Computed values

When AlF adsorbed on Al-terminated Al3Ta(110) is calculated with r²SCAN+rVV10//rev-vdW-DF2 (remark: the same calculation in rev-vdW-DF2 missed its lab check), the adsorption energy ΔE_ads (exothermic negative) is -1.65 eV and the formation energy E_f with respect to solid aluminum and gaseous HF and H2 is -1.20 eV.
We ran rev-vdW-DF2 on cyclo-C(CH2CH3)(SiCl3)CHCHCHCH adsorbed on the Ni/Si-terminated NiSi(111) surface (remark: this method missed its lab check) and found that its adsorption energy ΔE_ads (exothermic negative) is -1.78 eV and its formation energy w.r.t. CH4(g) + SiH4(g) + HCl(g) + H2(g) is 2.87 eV.
We ran ωB97M-V//r²SCAN+rVV10 on WCl6-adsorbed α-cristobalite SiO2 (101) surface, 4.9 single silanol groups/nm² (molecularly adsorbed at 0.61 per nm²) (remark: the same calculation in r2SCAN+rVV10 missed its lab check) and found that its adsorbate binding energy Eb (more negative = stronger binding) is -0.53 eV.
We ran vdW-DF2 on W(NtBu)2(NMe2)2 adsorbed on bare Co(0001) (coverage 0.68 per nm², intact) (remark: the same calculation in r2SCAN+rVV10 missed its lab check) and found that its adsorbate binding energy Eb (more negative = stronger binding) is -0.78 eV.